Compound & Space group & Method & Sunlight absorbed by an opaque piece [%] & Daylight through a 10 nm film [%] & Width of hyperbolic range [eV] & Mean interband ε2 from 800 to 2500 nm \\
\hline
Pt$_2$Pd$_2$SeS$_3$ & #115 & r2SCAN & 59 & 29 & 0.00 & 3.1 \\